Computed values

1. Cs2AuMnBr6(100) surface [I4/mmm], 15.4 Å film: HISS magnetic moment 0.40 μB/atom
2. Sn4GeS4Se6 [Cm], two-dimensional (2D) nanosheet, 2 layers: rVV10 (remark: doubtful) electron effective mass 0.37 m_e
3. Ga5As4Sb(100) surface [I-4], 13.6 Å film: HSE06 ionization potential 4.95 eV
4. MgLaPdSi2(100) surface [I-4m2], 12.5 Å film: r²SCAN+D3(BJ)-ATM+SOC work function 3.77 eV
5. W [Im-3m]: optB88-vdW density of states within about 0.4 eV of the Fermi level 0.483 states/eV per atom
6. CuCo3Al2 [P4/mmm]: optB86b-vdW magnetic moment 0.13 μB/atom
7. OsInO4 [P2_1/c]: PBEsol (remark: doubtful) formation energy -1.25 eV/atom
8. D03 Fe3Ga, point defect Bi_Ga, 1 in 8: PBEsol density of states within about 0.4 eV of the Fermi level 0.939 states/eV per atom, spin polarisation near the Fermi level -25.80 %, net spin moment of the cell 46.59 μB, largest spin moment on one atom 2.486 μB
9. Ca2VIr3 [P6_3/mmc]: optB88-vdW density of states within about 0.4 eV of the Fermi level 0.719 states/eV per atom
10. InGaP2(11-20) surface [P3m1], 8.0 Å film: vdW-DF-cx (remark: doubtful: it includes the strain energy of another functional's geometry) surface energy 0.73 J/m2
11. K2MnI5 [I4mm], (100) surface, 12.5 Å film: vdW-DF electron affinity 5.43 eV
12. CdZn3Se4 [I-42m]: PET-OMat-S (machine-learned potential) volume 25.1 Å³/atom